## ordered Mg0.25Zn0.75Se in Cm, #8
PBE+D3 results
calculated minimum direct energy gap: 1.445 eV

## InMgP2C2 in Pmm2, #25
LDA results
cell volume per atom: 16.6 Å3/atom

## RuSi2 in Fm-3m, #225, lattice parameters set to NiSi2 values
PBE results
density of states within about 0.2 eV of the Fermi energy: 0.641 states/eV per atom
mean Fermi speed: 6.175 10⁵ m/s

## indium antimonide (InSb) in Pmmn, #59
PW91 results
density of states within about 0.4 eV of the Fermi energy: 0.569 states/eV per atom

## ordered Zr0.25Ti0.75Si in Pm, #6
PET-OMat-S (machine-learned potential) results
polycrystalline shear modulus in the Voigt-Reuss-Hill approximation: 89.11 GPa
isotropic Young's modulus in the Voigt–Reuss–Hill (VRH) scheme: 221.1 GPa

## TiWN2 in R-3m
LDA results
remark: doubtful: it includes the strain energy of another functional's geometry
formation energy from the elements: -1.24 eV atom⁻¹

## Ni3Pb2S2 in R-3m, +1% biaxial strain in the (0001) plane
r²SCAN results
ΔE vs. the undeformed cell: 0.960 meV/atom
average in-plane stress (tensile positive): 0.994 GPa

## lead titanate (PbTiO3) in Amm2, #38
SevenNet-l3i5+D3(BJ) (machine-learned potential) results
formation energy from the elements: -2.37 eV atom⁻¹
experiment: PbTiO3 (tetragonal, P4mm): formation enthalpy -1145.2 kJ/mol (298 K)

## double perovskite Cs2AgInF6 in Fm-3m, +3% uniaxial strain along [001], other dimensions held
HSE06@PBE results
calculated bandgap: 4.02 eV

## thallium iodide (TlI), 2D sheet
HSE06@PBE results
E_vac − E_VBM: 5.68 eV

## W2Ru3 in I4/mmm
PBE results
cell volume per atom: 14.9 Å3/atom

## InCuBr4 in R-3m, #166
PBEsol results
calculated bandgap: 0.53 eV

## Co2Ir in C2/c, #15, under biaxial strain of -2.25% in the (001) plane
MACE-MPA-0 (machine-learned potential) results
cell volume per atom: 11.8 Å3/atom

## rhodium silicide (RhSi) in P21/c, #14, -2.4% strain applied along the [001] axis
PBE results
calculated bandgap: 0.00 eV

## MoZrO6 in Pmm2, #25
PET-OMAD-S (machine-learned potential) results
min. optical phonon freq. at Γ (imag. as negative): -170.1 cm⁻¹

## rock-salt calcium sulfide in Fm-3m, #225
GW (G0W0@PBE) results
calculated minimum direct energy gap: 5.162 eV
experiment: smallest direct gap 5.34 eV (NaCl structure, 2 K, at X)